| Compound | System | Theory | Remark | Result |
|---|---|---|---|---|
| non-crystalline Si3N4 with surface concentrations [NH2] = 4.3 nm⁻² and [NH] = 4.3 nm⁻² | etch step (*N)2(*NH)SiF + HF(g) + NH3(g) → (*N)2SiF2 + *NH2 + NH3(g) (HF breaking the Si-N back bond (to *NH), with NH3 as the proton's relay), cleavage of the 1.70 Å bond of the Si initially coordinated by F at 1.61 Å and N at 1.70, 1.78 and 1.82 Å, cell area 1.16 nm² | RPBE//r²SCAN+rVV10 | r2SCAN+rVV10 missed its lab check on barriers; a barrierless path may exist; a higher saddle may lie on the way; its edge-sharing tetrahedra may be unusually reactive; one patch of a glass that a learned potential made; one site of one small amorphous model; other bonds change too; the saddle covers only a later part of the step; the saddle may be that of another motion; the surface is metastable, as it has a lower form | activation energy Ea referenced to the path's starting point 4.34 eV; ΔETS vs. isolated reactants 1.81 eV; effective activation energy Ea,eff (largest rise from any state to any subsequent state, desorption included) 4.34 eV |
| α-quartz SiO2(10-10) with 7.6 vicinal silanols per nm² | etch step (*O)3Si(OH) + HF(g) → (*O)2SiF(OH) + *OH (HF breaking the Si-O back bond, with a neighbouring group of the surface as the proton's relay), 1.31 nm² cell | r²SCAN+rVV10 | this method missed its lab check on barriers | activation energy from the adsorbed state 2.08 eV; ΔETS vs. isolated reactants 1.40 eV; reverse barrier height 1.60 eV |
| Ge(100)(2×1)-Cl, one Cl atop each dimer atom | etch step Br(g) → Br (on the site's own Ge), with none of the surface's bonds parted (the first reaction of Br• near the Ge-Ge dimer bond of (*Ge)2(*GeCl)GeCl), 1.28 nm² supercell | RPBE//r²SCAN+rVV10 | r2SCAN+rVV10 missed its lab check on barriers; a barrierless path may exist; another bond may react more easily; its electronic state is in doubt; semilocal DFT tends to lower or remove radicals' barriers; the etchant has already bound at the start; the saddle may be that of another motion | energy barrier from the start of the reaction path 0.06 eV |